DFT results

We ran PBEsol on the (110) surface plane of GeCSi4 [P-1, No. 2] (13.8 Å film) and found that its surface energy is 1.94 J/m2.

When the (100) surface plane of In2GaSb3 [Imm2, No. 44] (4.5 Å film) is calculated with PET-OMat-S (machine-learned potential), the surface energy is 0.31 J/m2.

When the (010) surface plane of SnGeO4 [Cmmm, No. 65] (6.6 Å film) is calculated with SevenNet-l3i5 (machine-learned potential), the surface energy is 0.80 J/m2.

We ran PBE on the (010) surface of CoNiGeSi [P21/m] (4.9 Å film) and found that its surface energy is 1.69 J/m2.

We ran SevenNet-l3i5+D3(BJ) (machine-learned potential) on the (110) surface plane of zinc-blende magnesium telluride (16.1 Å film) and found that its surface energy is 0.45 J/m2.

When the (100) surface plane of germanium(IV) selenide (GeSe2) [Fdd2, No. 43] (6.9 Å film) is calculated with PBE, the surface energy is 0.27 J/m2.

When the (001) surface plane of MoSi [P213, No. 198] (9.7 Å film) is calculated with SevenNet-0 (machine-learned potential), the surface energy is 1.68 J/m2.

When the (10-10) surface of Be2GaTi3 [P-3m1] (3.7 Å film) is calculated with PET-MAD-S 1.6 (machine-learned potential), the surface energy is 2.29 J/m2.

We ran r2SCAN+rVV10 on the (010) surface plane of TiAlAs [Fdd2, No. 43] (8.9 Å film) (remark: doubtful: it includes the strain energy of another functional's geometry) and found that its surface energy is 1.84 J/m2.

When the (10-10) surface plane of tantalum(III) nitride (TaN) [P-62m, No. 189] (16.5 Å film) is calculated with PBE (remark: doubtful: it includes the strain energy of another functional's geometry), the surface energy is 2.87 J/m2.

In the lab, the (110) surface of GaP (F-43m) shows a surface energy of 1.9 J/m² (zinc-blende, (110) face). We ran PET-OMat-S (machine-learned potential) on the (110) surface plane of gallium monophosphide (GaP) (11.7 Å film) and found that its surface energy is 0.75 J/m2.

When the (100) surface plane of InGa2N3 [Cmc21, No. 36] (14.9 Å film) is calculated with PBE+D3(BJ) (remark: doubtful: it includes the strain energy of another functional's geometry), the surface energy is 1.95 J/m2.